DFT results

According to r2SCAN+rVV10, a Cu₂CdSiS₄(0 0 1) slab (P-1, triclinic) has a surface energy per unit area of 0.2 J/m2.
According to r2SCAN+rVV10, Nb₃S₄ (P6₃/m, hexagonal) has a net magnetic moment μ of 0.0 μB/atom.
At the DFT (r2SCAN) level, a Co₂₀B₇(0 0 1) slab (I4, tetragonal) shows a surface energy per unit area of 2.4 J/m2.
At the G0W0@r2SCAN (with r2SCAN's spin-orbit coupling added) level, m-lithium zirconate shows a calculated minimum direct band gap (G0W0+SOC) of 6.33 eV and a smallest vertical gap minus band gap by single-shot GW including spin-orbit effects of 0.02 eV.